InAlNSb (P-4m2)
functional: MGGAC
density of electronic states g(E) within roughly 0.4 eV on either side of the Fermi level: 0.229 states/eV per atom

NbWB4 (R-3m), 2 + 2 superlattice
functional: PBEsol
density of electronic states g(E) within roughly 0.4 eV on either side of the Fermi level: 0.255 states/eV per atom

tetragonal GeAs
functional: HSE06
density of electronic states g(E) within roughly 0.4 eV on either side of the Fermi level: 0.211 states/eV per atom

MoCoRhGa (P4/mmm), 2/2 superlattice
functional: r2SCAN
density of electronic states g(E) within roughly 0.4 eV on either side of the Fermi level: 0.614 states/eV per atom
spin polarization ratio near the Fermi energy: 17.07 %
largest atomic spin magnetic moment: 1.044 μB

Zr8Rh2FeNi (P422), 1/1 superlattice
functional: MGGAC
density of electronic states g(E) within roughly 0.4 eV on either side of the Fermi level: 1.137 states/eV per atom

Y4Zn2MgAl (P4/mmm), 2/2 superlattice
functional: mBEEF
density of electronic states g(E) within roughly 0.4 eV on either side of the Fermi level: 0.695 states/eV per atom

Ni3Pd3Cd2 (P-3m1), 2 + 2 superlattice
functional: HSE03
remark: doubtful: the run may have ended in a false, metastable or unconverged electronic or spin state
density of electronic states g(E) within roughly 0.4 eV on either side of the Fermi level: 0.360 states/eV per atom
spin polarization ratio near the Fermi energy: -24.62 %
largest atomic spin magnetic moment: 0.902 μB

Ti6SnPb (P-3), 3/3 superlattice
functional: PBEsol
density of electronic states g(E) within roughly 0.4 eV on either side of the Fermi level: 1.457 states/eV per atom

CoIr2Si2 (P-3m1)
functional: PBEsol
density of electronic states g(E) within roughly 0.4 eV on either side of the Fermi level: 0.314 states/eV per atom
polycrystalline shear modulus in the Voigt-Reuss-Hill approximation: 113.8 GPa
Young's modulus (Voigt–Reuss–Hill average): 295.8 GPa
c11: 383.0 GPa
c12: 187.2 GPa
c13: 160.9 GPa

W3Pb (Pm-3n)
functional: PBEsol
density of electronic states g(E) within roughly 0.4 eV on either side of the Fermi level: 0.571 states/eV per atom

InSnCu2 (P-3m1), 2/2 superlattice
functional: r2SCAN
density of electronic states g(E) within roughly 0.4 eV on either side of the Fermi level: 0.332 states/eV per atom

MnCrS4 (P-3m1), 2/2 superlattice
functional: optB88-vdW
density of electronic states g(E) within roughly 0.4 eV on either side of the Fermi level: 0.324 states/eV per atom
spin polarization ratio near the Fermi energy: 61.84 %
largest atomic spin magnetic moment: 1.162 μB

ScPtPdZn (I-4m2)
functional: vdW-DF-cx
density of electronic states g(E) within roughly 0.4 eV on either side of the Fermi level: 0.411 states/eV per atom

CrCoSi (P6_3/mmc)
functional: PBEsol
density of electronic states g(E) within roughly 0.4 eV on either side of the Fermi level: 1.115 states/eV per atom
spin polarization ratio near the Fermi energy: 23.76 %
largest atomic spin magnetic moment: 1.336 μB

2H-NbS2
functional: HISS
density of electronic states g(E) within roughly 0.4 eV on either side of the Fermi level: 0.600 states/eV per atom

rock-salt InSb (Fm-3m)
functional: r2SCAN
density of electronic states g(E) within roughly 0.4 eV on either side of the Fermi level: 0.572 states/eV per atom

Hf2Sc2IrNi2Zn (R3m), 4/4 superlattice
functional: PBEsol
density of electronic states g(E) within roughly 0.4 eV on either side of the Fermi level: 0.715 states/eV per atom

ScRh2NiC (P4/mmm)
functional: vdW-DF
density of electronic states g(E) within roughly 0.4 eV on either side of the Fermi level: 0.640 states/eV per atom

Au2Ti (Cmcm)
functional: PBEsol
density of electronic states g(E) within roughly 0.4 eV on either side of the Fermi level: 0.883 states/eV per atom
spin polarization ratio near the Fermi energy: 6.70 %
largest atomic spin magnetic moment: 0.497 μB

YNi2Sb (P63/mmc)
functional: AM05
density of electronic states g(E) within roughly 0.4 eV on either side of the Fermi level: 0.653 states/eV per atom

YZrCo2Al (Imm2)
functional: TM
density of electronic states g(E) within roughly 0.4 eV on either side of the Fermi level: 0.966 states/eV per atom

MgRu2CoC (P4/mmm)
functional: HSE03
density of electronic states g(E) within roughly 0.4 eV on either side of the Fermi level: 0.487 states/eV per atom

WCo5 (Cmmm)
functional: OFR2
density of electronic states g(E) within roughly 0.4 eV on either side of the Fermi level: 1.109 states/eV per atom
spin polarization ratio near the Fermi energy: -31.66 %
largest atomic spin magnetic moment: 1.230 μB

MnRhZn2 (P4/mmm)
functional: LDA
density of electronic states g(E) within roughly 0.4 eV on either side of the Fermi level: 0.640 states/eV per atom
spin polarization ratio near the Fermi energy: -47.52 %
largest atomic spin magnetic moment: 3.269 μB
magnetocrystalline anisotropy energy (positive for an easy axis): 0.059 meV/atom
magnetocrystalline anisotropy energy per unit volume (positive values favor an easy axis): 0.714 MJ/m³
atomic orbital magnetic moment (most magnetic element): 0.030 μB

PdAg2Au2 (Pmmm), 1/1 superlattice
functional: r2SCAN
density of electronic states g(E) within roughly 0.4 eV on either side of the Fermi level: 0.286 states/eV per atom

Ta3W3Au2 (R32), 1/1 superlattice
functional: r2SCAN
density of electronic states g(E) within roughly 0.4 eV on either side of the Fermi level: 0.993 states/eV per atom

Sc4Hf2TlIn (P4/mmm), 3 + 3 superlattice
functional: PBEsol
density of electronic states g(E) within roughly 0.4 eV on either side of the Fermi level: 0.996 states/eV per atom

TaTe2 (P-6m2)
functional: HSEsol
density of electronic states g(E) within roughly 0.4 eV on either side of the Fermi level: 0.615 states/eV per atom

NbIrCo2 (Ama2)
functional: PBEsol
density of electronic states g(E) within roughly 0.4 eV on either side of the Fermi level: 0.910 states/eV per atom
spin polarization ratio near the Fermi energy: -0.89 %
largest atomic spin magnetic moment: 0.124 μB

LaSmMn2Ga2 (P4mm), 1/1 superlattice
functional: PBEsol
density of electronic states g(E) within roughly 0.4 eV on either side of the Fermi level: 2.176 states/eV per atom
spin polarization ratio near the Fermi energy: 48.10 %
largest atomic spin magnetic moment: 5.438 μB

LaTiGe (P4/nmm)
functional: r2SCAN+SOC
density of electronic states g(E) within roughly 0.4 eV on either side of the Fermi level: 0.947 states/eV per atom
largest atomic spin magnetic moment: 0.738 μB
magnitude of the largest atomic orbital magnetic moment: 0.013 μB

SrPtSnSiGe (P4mm), 2/2 superlattice
functional: PBEsol
density of electronic states g(E) within roughly 0.4 eV on either side of the Fermi level: 0.290 states/eV per atom